[PBEsol+DMFT] MnSn6 (space group Cmcm): largest lasting moment of a d shell in the paramagnet = 3.514 μB, largest instantaneous moment of a d shell = 3.664 μB
[PBEsol+DMFT] Mo4Cr3WMn4Si4 (space group P-43m): largest lasting moment of a d shell in the paramagnet = 0.672 μB, largest instantaneous moment of a d shell = 2.050 μB, mass enhancement of the quasiparticles = 1.485
[PBEsol+DMFT] orthorhombic Ni₂Pt₃Fe (space group Cmmm, orthorhombic): largest lasting moment of a d shell in the paramagnet = 2.823 μB, largest instantaneous moment of a d shell = 2.990 μB
[PBEsol+DMFT] trigonal MoCsSO₆ (space group P312, trigonal): largest lasting moment of a d shell in the paramagnet = 0.855 μB, largest instantaneous moment of a d shell = 1.653 μB